Computed values

According to harmonic transition-state theory on r2SCAN+rVV10//rev-vdW-DF2, H₂O* → OH* + H* on Cp-precovered Ru(101̄5) (1.8 Cp/nm²) (1.69 nm² cell) (remark: the same calculation in rev-vdW-DF2 missed its lab check on clean surfaces' barriers; any barrier to entering the layer is left out) has a common logarithm of the reaction probability per surface collision from the gas phase at 300 °C, layer blocking not included of -0.8.
According to harmonic transition-state theory on r2SCAN+rVV10//rev-vdW-DF2, the reaction MoHCp(CO)3* → MoH(cyclo[CCHCHCHCH])(CO)3* + H* on Mo(110) precovered with 11.4 O per nm² (1.75 nm² cell) (remark: the same calculation in rev-vdW-DF2 missed its lab check on clean surfaces' barriers; the layer has a lower arrangement that the search missed; the barrier may be far too high, as the path may not begin at the reactant's lowest pose; may be too fast, as any rise to the separated fragments isn't counted) has a common logarithm of the reaction probability per surface collision from the gas phase at 300 °C, layer blocking not included of 0.0.